When the (100) surface plane of YbRu2Ge2 (I4/mmm) (t_film = 4.2 Å) is calculated with DFT-LDA, the density of states within about 0.2 eV of the Fermi level is 1.048 states/eV per atom.